First-principles data

Task: estimate the HSE06 ΔSCF on r2SCAN+rVV10 geometries result for an F atom (bonded to Mo) of intact adsorbed MoF6 on surface-hydroxylated (0001) α-Al2O3 (areal density of bridging OH = 15.3 nm⁻²) (coverage 0.73 per nm²) (remark: not checked against measurements; a bond of the surface opens; less sure, as electrons probably drifted into a level that the hole pulls down; a charge-transfer final state, so the main line may lie higher).
Answer: F 1s binding energy minus that of F bonded to Mo in gaseous MoF6 -3.68 eV

Q: What does PBEsol ΔSCF on r2SCAN+rVV10 geometries give for an F atom (bonded to Hf; one of 4 alike) of intact adsorbed HfF4 on α-cristobalite SiO2 (101) with a trimethylsiloxy grafting density of 2.4 nm⁻² and a surface OH density of 2.4 nm⁻² (coverage 0.61 per nm²) (remark: not checked against measurements; one of several forms of this termination)?
A: The F 1s binding energy minus that of F bonded to Hf in gaseous HfF4 is -2.46 eV.

Task: estimate the r2SCAN ΔSCF on r2SCAN+rVV10 geometries result for an F atom (bonded to C, and to Hf of the surface; one of 2 alike) of intact adsorbed octafluorocyclobutane on hydroxylated m-HfO2(-111) with terminal and bridging OH coverages of 2.3 and 2.3 nm⁻² (coverage 0.76 per nm²) (remark: not checked against measurements).
Answer: F 1s binding energy minus that of F bonded to C in gaseous C4F8 -0.65 eV, initial-state component of the F 1s binding energy shift with respect to F bound to C in gaseous C4F8 0.77 eV and final-state effect on the F 1s core-electron binding energy shift from F bonded to C in gaseous C4F8 -1.42 eV

Task: estimate the r2SCAN ΔSCF on r2SCAN+rVV10 geometries result for an F atom (bonded to Si of the surface) of reacted SiMe3F (split into C3H9Si (on Si) and F (on Si)) on bare Si(100), with buckled dimers (p(2×2)) (coverage 0.85 per nm²) (remark: not checked against measurements; other products may be lower).
Answer: core-level F 1s binding-energy shift (relative to F bonded to Si in gaseous SiMe3F) -1.39 eV, initial-state part of the F 1s shift (relative to F bonded to Si in gaseous SiMe3F) 1.00 eV and final-state (screening) part of the F 1s shift (relative to F bonded to Si in gaseous SiMe3F) -2.39 eV